MnAl1−xGax (x = 0.25) [P4/mmm], substitutionally disordered alloy by DFT (r2SCAN) => mixing energy -1.2 meV/atom, interaction parameter -0.013 eV per shared site, net spin moment 0.00 μB/atom, density 5.51 g/cm³, volume above Vegard's law 0.0 %